Within DFT-LDA, FeRhNi2 in Fm-3m (remark: doubtful: a missing or small moment may come from starting with too little spin, or none) is found to have a ΔHf of 0.23 eV/atom.
When WO3 (hexagonal, P6/mmm) is measured, the optical gap is 3.17 eV (nanostructure, hydrothermal nanosheet film grown with 20% ethanol, UV-Vis Tauc plot). h-tungsten trioxide in P6/mmm, hexagonal (-3% biaxial strain in the (10-10) plane) was studied in GLLB-SC, where its calculated energy band gap equals 2.26 eV.
Hf2ZrTiO8 in I-42m, tetragonal (+1.6% uniaxial strain along [100], other dimensions held) was studied in GGA-PBE, where its mean nearest-neighbour (NN) spacing equals 1.988 angstrom, its shortest Hf–X distance (X in the first shell) equals 2.053 angstrom and its maximum first-shell Hf–neighbour separation r_max equals 2.063 angstrom.
ordered Hf0.75Zr0.25O2 in I-42m, tetragonal (+1.5% biaxial strain in the (100) plane) was studied in GGA-PBE, where its E(ε) − E(0) equals 5.382 meV/atom and its mean in-plane stress σ∥ (positive = tensile) equals 5.266 GPa.
Within GGA-PBE, ZrSnS2Se2 in C2, monoclinic is found to have a shortest Se–X distance (X in the first shell) of 2.553 angstrom and a maximum first-shell Se–neighbour separation r_max of 2.567 angstrom.
In experiments on Cu (Fm-3m), the shear modulus is 45.5 GPa (polycrystal, 291 K, worked, oscillation method), the Young's modulus is 117 GPa (fcc), the C44 is 75 GPa (from elastic measurements) and the transverse speed of sound is 2325 m/s (298 K, annealed). Within GGA-PBE, copper in Fm-3m, cubic is found to have a DOS near EF (about ±0.2 eV) of 0.306 states/eV per atom, an average band velocity magnitude at EF of 10.88 10⁵ m/s, an isotropic shear modulus μ (Hill approximation) of 49.45 GPa, a VRH-averaged elastic modulus E of 132.5 GPa, an elastic constant C44 of 76.68 GPa and a speed of sound (shear waves, polycrystal) of 2.380 km/s.
LiInSnO4 in Pmc21, orthorhombic was studied in SevenNet-l3i5 (machine-learned potential), where its ΔHf equals -1.72 eV/atom.
Within DFT-LDA, Na2Zn2O3 in P43212, tetragonal (+2% biaxial strain in the (100) plane, other dimensions held) is found to have a harmonic average of the effective mass of holes over crystal directions of 0.816 m_0.
When Sc2O3 (Ia-3) is measured, the band gap is 6.0 eV (approximate). Within HSE, scandium oxide in R-3, rhombohedral is found to have a calculated energy band gap of 5.98 eV.
InGaAlSb3 in Cm, monoclinic was studied in r²SCAN, where its bulk elastic modulus equals 51 GPa.
Within GGA-PBEsol, TiVO4 in I-4m2 (+1.2% uniaxial strain along [001]) is found to have a magnetic moment of 0.17 Bohr magnetons per atom.
Within GGA-PBE, zinc metavanadate in C2, monoclinic (remark: doubtful: this method may have relaxed the cell to another structure than the given one) is found to have an electron effective mass m* of 3.79 m_0.